Simulation summary

non-crystalline InGaZnO$_{4}$, O atom (of a hydroxyl; neighbours Ga at 1.97 Å (which has 5 O), Ga at 2.09 Å (5 O), Zn at 2.35 Å (5 O); H at 0.971 Å; 0.97 Å from the defect) at interstitial H (charge -1; as a hydroxyl; nearest metals Ga at 2.5 Å, Ga at 2.5 Å, Ga at 2.8 Å, Ga at 2.9 Å and In at 3.0 Å) by HSE06 on r2SCAN geometries (remark: such values missed their lab check; a learned potential made the glass; metals trap two of the electrons, and in HSE06 such forms are almost never as stable as charge +1; includes a lasting rearrangement of the glass) => quadrupole coupling C_Q of ¹⁷O -6.62 MHz, field-gradient asymmetry η 0.26